| formula | system | functional | remark | result |
|---|---|---|---|---|
| thermal atomic layer deposition of molybdenum on Mo(110) from molybdenum acetylacetonate (Mo(acac)3) and SiH(CH₃)₃ | doses: 10 Pa for 2 s then 100 Pa for 10 s, with 5 s purges, acac: acetylacetonate | a mean-field microkinetic model on r²SCAN+rVV10//rev-vdW-DF2 (worse than guessing on published processes) | this model missed its lab check; the precursor already loosens a ligand as it lands; the model has no sink for the precursor's carbon, so any that stays limits growth; no growth of Mo, with solid C favoured; that may be false, as this functional puts deposition too far uphill; not yet steady | net Mo GPC at 400 °C 0.00 atoms/nm² |
| thermal atomic layer deposition of MoSi₂ from MoOCl₄ followed by SiH₃Cl on the Si-terminated (112) surface of tetragonal MoSi₂ | doses: 10 Pa for 2 s then 100 Pa for 10 s, with 5 s purges | a mean-field microkinetic model on rev-vdW-DF2 (worse than guessing on published processes) | this model missed its lab check; some by-products' volatility is assumed; saturation is unsure, as dense layers rebuild the surface; no growth of MoSi2, with solid SiO2 favoured; that may be false, as this functional puts deposition too far uphill | net Mo GPC at 300 °C 0.00 atoms/nm²; net Si GPC at 300 °C 0.00 atoms/nm²; net Mo GPC at 400 °C 0.00 atoms/nm²; net Si GPC at 400 °C 0.00 atoms/nm² |
| thermal Mo₃Si ALD on Si-terminated Mo₃Si(110) with Mo(N(CH₃)₂)4 as the molybdenum precursor and Si₂H₆ as the subsequent co-reactant | doses: 10 Pa for 2 s then 100 Pa for 10 s, with 5 s purges | a mean-field microkinetic model on RPBE//rev-vdW-DF2 (worse than guessing on published processes) | this model missed its lab check; growth from the precursor alone may be false; the model has no sink for the precursor's carbon, so any that stays limits growth; saturation is unsure, as dense layers rebuild the surface; no growth of Mo3Si; that may be false, as this functional puts deposition too far uphill | net Mo GPC at 400 °C 0.00 atoms/nm²; net Si GPC at 400 °C 0.00 atoms/nm² |